The neutral Vac_Zr defect (site 1 of 2) in trigonal HfZr2TaN4 (#156) (supercell of 32 atoms) was studied in r2SCAN, where its average DOS within approximately ±0.4 eV of the Fermi level equals 0.219 states/eV per atom.
The Sn_Pt defect in rhombohedral PtTe (#166) (x_Sn = 12.5%) was studied in r²SCAN+D3(BJ), where its average DOS within approximately ±0.4 eV of the Fermi level equals 0.482 states/eV per atom.
The Cl_S defect (site 3 of 6) in monoclinic Ge3Bi2S6 (#8) (substitution level 1/18) was studied in r2SCAN, where its average DOS within approximately ±0.4 eV of the Fermi level equals 0.186 states/eV per atom.
Fe substituting for Al (site 1 of 2) in D022 TaAl3 (I4/mmm) (1 in 27) was studied in r2SCAN, where its average DOS within approximately ±0.4 eV of the Fermi level equals 0.232 states/eV per atom, its spin polarisation in the vicinity of the Fermi level equals -16.80 %, its net spin magnetic moment per cell equals 3.874 Bohr magnetons and its largest on-site spin moment equals 3.120 Bohr magnetons.
Within r2SCAN, orthorhombic Pt4Zn3Au (#42) is found to have an average DOS within approximately ±0.4 eV of the Fermi level of 0.363 states/eV per atom, a G_H of 39.57 GPa, an E_VRH of 110.8 GPa, an alloy formation enthalpy from the Pmmn parent compounds PtZn and PtAu of 4.562 meV/atom, a VRH Poisson's ratio of 0.401 and a longitudinal wave velocity of the polycrystalline aggregate of 3.833 km s⁻¹.
The neutral Vac_Ni defect (site 1 of 5) in tetragonal MoNi14Ga (#123) (supercell of 32 atoms) was studied in r2SCAN, where its average DOS within approximately ±0.4 eV of the Fermi level equals 0.939 states/eV per atom, its spin polarisation in the vicinity of the Fermi level equals -56.10 %, its net spin magnetic moment per cell equals 11.88 Bohr magnetons and its largest on-site spin moment equals 0.973 Bohr magnetons.
Within r2SCAN, the Hf_Ta defect (site 1 of 2) in rhombohedral Ta4Mo3 (#166) (substitution level 1/16) is found to have an average DOS within approximately ±0.4 eV of the Fermi level of 0.800 states/eV per atom.
BaNi2P3 (P21/c) was studied in TASK, where its average DOS within approximately ±0.4 eV of the Fermi level equals 0.228 states/eV per atom.
Within HSE06, the Ni_Pt defect (site 2 of 4) in trigonal CaY3Pt8 (#156) (substitution level 1/24) is found to have an average DOS within approximately ±0.4 eV of the Fermi level of 0.448 states/eV per atom.
Within HSE06, the Hf_Ta defect in tetragonal TaWCr2 (#123) (x_Hf = 25%) is found to have an average DOS within approximately ±0.4 eV of the Fermi level of 0.595 states/eV per atom.
Within HSE06, the P_O defect (6-fold site) in orthorhombic SrCu2O3 (#65) (substitution level 1/18) is found to have an average DOS within approximately ±0.4 eV of the Fermi level of 0.216 states/eV per atom.
Within PBEsol, Al substituting for Ni in RhNiP (P4/nmm) (1 in 8) is found to have an average DOS within approximately ±0.4 eV of the Fermi level of 0.336 states/eV per atom.